With r2SCAN on HSE06 geometries, we obtain for a complex of Sr substituting for Hf and S substituting for O in m-hafnium oxide (charge +1, spin 1/2, on the O site with 3 Hf at a mean 2.08 Å, about C1 symmetry, nucleus: O with 1 S at 1.66 Å, 2 Hf at 2.19 to 2.25 Å and 1 Sr at 2.46 Å, 1.66 Å from the atom with the most spin) (remark: this charge is never the stable one; in a test radical the isotropic part was over 25% off the all-electron value) an isotropic ¹⁷O hyperfine coupling a of -32.3 MHz and an axial ¹⁷O hyperfine coupling b (A∥ = a + 2b) of -24.6 MHz.
Calculations on Ru in an interstitial position in α-alumina in R-3c (charge +1, spin 1/2, about Ci symmetry, nucleus: O with 4 Al at 1.86 to 2.06 Å and 1 Ru at 2.23 Å, 2.23 Å from the atom with the most spin, mean of 2 alike) with r2SCAN on HSE06 geometries (remark: in a test radical the isotropic part was over 25% off the all-electron value) yield an isotropic ¹⁷O hyperfine coupling a of -110 MHz and an axial ¹⁷O hyperfine coupling b (A∥ = a + 2b) of -17.2 MHz.
Calculations on In substituting for Zr in monoclinic zirconia (charge +1, spin 1, about C1 symmetry, nucleus: O with 1 In at 2.08 Å and 2 Zr at 2.08 to 2.12 Å, 2.78 Å from the atom with the most spin) with r2SCAN on HSE06 geometries (remark: a lower, rearranged state exists; in a test radical the isotropic part was over 25% off the all-electron value) yield an isotropic ¹⁷O hyperfine coupling a of -7.90 MHz and an axial ¹⁷O hyperfine coupling b (A∥ = a + 2b) of 3.97 MHz.